Task: estimate the GGA-PBEsol result for rhombohedral RuIrSi4 (#166) (on the lattice of RuCoSi4).
Answer: computed energy band gap 0.00 eV

Task: estimate the LDA result for demicheleite-(Br) (BiSBr) (+0.75% uniaxial strain along [010]).
Answer: directional harmonic mean hole mass ⟨1/m_h*⟩⁻¹ 0.608 mₑ, strain energy 0.218 meV/atom and axial stress under uniaxial loading (tensile positive) 0.358 GPa

Task: estimate the MACE-MPA-0+D3(BJ) (machine-learned potential) result for monoclinic Y4S5O (#8) (remark: without LO-TO splitting).
Answer: highest optical phonon frequency at Γ 502 cm-1

Q: What does WC give for zincblende BN (at 3 GPa)?
A: The computed energy band gap is 4.40 eV.
When BN (cubic, F-43m) at ambient pressure is measured, the band gap is 6.4 eV.

Task: estimate the WC result for zinc-blende AlAs (F-43m) (-1% biaxial strain in the (001) plane).
Answer: computed energy band gap 1.45 eV
When unstrained AlAs (F-43m) is measured, the band gap is 2.2 eV (298 K).

Task: estimate the LDA result for monoclinic Ni4Al2BiSb (#6).
Answer: shortest Ni nearest-neighbour distance 2.379 angstrom and maximum first-shell Ni–neighbour separation r_max 3.059 angstrom

Task: estimate the PET-OMat-S (machine-learned potential) result for cubic NbNiSi (#216).
Answer: longitudinal wave velocity of the polycrystalline aggregate 6.286 km/s, S-wave velocity of the polycrystalline material 2.983 km/s and Debye temperature derived from elastic moduli 403.1 K

Q: What does GGA-PBEsol give for cubic LiPtIn2 (#225)?
A: The crystallographic density D_x is 10.38 g/cm^3, the average nearest-neighbor distance ⟨d_NN⟩ is 2.820 angstrom, the a is 6.512 angstrom and the average of the 8 shortest interatomic distances from the Pt site is 2.820 angstrom.

Q: What does HSE06+D3(BJ) give for orthorhombic In3P2Sb (#20) (remark: doubtful: it includes the strain energy of another functional's geometry)?
A: The total-energy difference E − E(ordered I-4m2) is -12.45 meV/atom.

Task: estimate the LDA result for a two-dimensional structure of As2Se3.
Answer: computed minimum vertical band gap 1.588 eV

Q: What does GGA-PBE give for CsYCdSe3 (Cmcm) (-2% biaxial strain in the (010) plane)?
A: The strain energy is 5.961 meV/atom and the mean in-plane stress (negative in compression) is -1.419 GPa.

Task: estimate the GGA-PBE result for hexagonal WRuP2I2 (#187).
Answer: D(E) averaged from about 0.2 eV below to about 0.2 eV above E_F 0.824 states/eV per atom

Q: What does WC give for antiperovskite Sc3SnC?
A: The D(E) averaged from about 0.2 eV below to about 0.2 eV above E_F is 0.506 states/eV per atom.

Task: estimate the r²SCAN result for orthorhombic TaNbW2O8 (#35) (-1% biaxial strain in the (010) plane).
Answer: D(E) averaged from about 0.4 eV below to about 0.4 eV above E_F 0.331 states/eV per atom, strain energy 5.255 meV/atom and mean in-plane stress (negative in compression) -7.100 GPa

Q: What does PET-OMat-S (machine-learned potential) give for tetragonal MgIn (#123) (-2% biaxial strain in the (110) plane) (remark: doubtful: it relaxed to a cell whose proportions differ from the given one's by over 8%)?
A: The strain energy is 3.964 meV/atom and the mean in-plane stress (negative in compression) is -1.443 GPa.

Q: What does PBE+U give for monoclinic Pb2MnB2O6 (#14)?
A: The atomic volume is 13.9 Å³/atom.